DFT results

Task: estimate the DFT (r2SCAN) result for the O self-interstitial in alpha-Al₂O₃ in R3̄c, #167 (charge 0).
Answer: Bader charge of O (one atom 0.0 Å from the defect's centre) -0.89 e, Bader charge of O (one atom 1.5 Å from the defect's centre) -0.89 e, Bader charge of Al (one atom 1.8 Å from the defect's centre) 2.52 e, Bader charge of Al (one atom 1.9 Å from the defect's centre) 2.51 e, Bader charge of O (one atom 2.2 Å from the defect's centre) -1.65 e and Bader charge of Al (one atom 2.3 Å from the defect's centre) 2.52 e

Q: What does DFT (r2SCAN) give for the N–N complex (Nᵢ–Nᵢ) in monoclinic HfO₂ (charge -2, on the O site with 3 Hf at 2.04 to 2.14 Å)?
A: The Bader charge of O (one atom 2.8 Å from the defect's centre) is -1.28 e, the Bader charge of O (mean over 2 atoms 3.0 Å from the defect's centre) is -1.33 e, the Bader charge of Hf (one atom 3.2 Å from the defect's centre) is 2.62 e, the Bader charge of Hf (one atom 3.3 Å from the defect's centre) is 2.61 e, the Bader charge of O (one atom 3.3 Å from the defect's centre) is -1.34 e and the Bader charge of O (one atom 3.4 Å from the defect's centre, the lower in value of 2 sorts there) is -1.33 e.